At the r2SCAN + Boltzmann transport level, Nb5B6 (space group Cmmm, orthorhombic) (with lattice parameters ordered a < b) (remark: this method missed its lab check) shows a phonon-limited resistivity at 295 K (along a) of 10.9 μΩ cm, a phonon-limited resistivity at 295 K (along b) of 12.1 μΩ cm, a phonon-limited resistivity at 295 K (along c) of 13.8 μΩ cm and a phonon-limited resistivity at 295 K (averaged over directions) of 12.1 μΩ cm.